| Compound | Space group | Method | Result |
|---|---|---|---|
| La3Tc2O10 | C2/m, #12 | DFT-r2SCAN | conduction-band effective mass along b 2.1 m0; electron effective mass along the a axis 3.5 m0; out-of-plane (⊥ ab) electron effective mass m* 30 m0 |
| C6H10Br4FeN2 | P21/m, #11 | r2SCAN+rVV10 | conduction-band effective mass along b 4.0 m0; electron effective mass along the a axis 14 m0 |
| Cl | Cmce, #64 | r2SCAN+rVV10 | c-axis electron effective mass 1.2 m0; conduction-band effective mass along b 3.7 m0; electron effective mass along the a axis 11 m0 |
| C11H11NO4 | P21, #4 | r2SCAN+rVV10 | conduction-band effective mass along b 1.4 m0; me* at 2° from a 4.3 m0; electron m* at 2° relative to the a–b plane normal 31 m0 |
| Na2PrHoSe4 | P2/m, #10 | r2SCAN+rVV10 | conduction-band effective mass along b 0.43 m0; effective mass of electrons at an angle of 8° to the normal of the (100) plane 0.49 m0; electron effective mass in a direction tilted 8 degrees from the c axis 0.73 m0 |
| YSi4B18C | C2/m | DFT-r2SCAN | electron m* at 13° relative to the a–b plane normal 0.48 m0; conduction-band effective mass along b 0.51 m0; me* at 13° from a 0.95 m0 |
| Cs2Ag2NpTe4 | C2/m, #12 | r2SCAN+rVV10 | me* at 3° from a 2.1 m0; conduction-band effective mass along b 4.4 m0; electron m* at 3° relative to the a–b plane normal 8.8 m0 |
| Sr6(BP4O16)(PO4) | I-4c2, #120 | DFT-r2SCAN | effective mass of electrons in the (001) plane 0.56 m0; c-axis electron effective mass 0.61 m0 |